PBE0-D3(BJ) predicts that gaseous HfEtCl3 has a magnitude of the dipole moment of 1.42 D, an E(HOMO) of -7.93 eV, a calculated HOMO–LUMO gap of 6.26 eV, an E_ZPVE of 175.7 kJ/mol, a S°_298 of 429 J/(mol K) and a harmonic ν̃ of the most intense IR band of 388 cm⁻¹.

HSE06 on r2SCAN geometries gives an O atom (neighbours Zn at 1.99 Å (which has 4 O), In at 2.13 Å (4 O), In at 2.26 Å (6 O), In at 2.38 Å (5 O); 2.69 Å from the defect) at interstitial H (charge 0; as H on metal; nearest metals In at 1.9 Å, Ga at 2.5 Å, In at 3.0 Å, Zn at 3.2 Å and In at 3.3 Å) in a-InGaZnO (In:Ga:Zn = 2:1:1) (remark: a learned potential made the glass; the structure isn't a minimum in HSE06; this form is never the stable one in HSE06) an isotropic ¹⁷O hyperfine constant a_iso of -16.5 MHz, a smallest-magnitude principal value of the ¹⁷O hyperfine tensor of 18.1 MHz, a principal value of A(¹⁷O) with the second-largest magnitude of 18.3 MHz and a ¹⁷O hyperfine coupling A_zz (largest-magnitude principal value) of -86.0 MHz.

PBE0-D3(BJ)//ωB97X-D3(BJ) gives the gas-phase DEA reaction Se(CF₃)Cl + e⁻ → Se(CF₃)⁻ + Cl (remark: not checked against measurements) a thermochemical onset at 0 K of -0.22 eV.

B3LYP-D4/C-PCM gives the first transition state in the aqueous cleavage of the Hf-O bond of Hf(OH)3-OHf(OH)3 (a cluster model of HfO2) by NH2OH (by its O) (3 further explicit waters, etchant at 1 mol/L, a path on which the metal first binds the new group; at this point: Hf-O forms and H transfer) a distance between the central Hf and the leaving O of 2.003 angstrom, an abs(ν_imag) of 93 cm⁻¹, a forming Hf–O bond distance of 3.179 angstrom and an attack angle relative to the bond to the leaving group of 73 deg.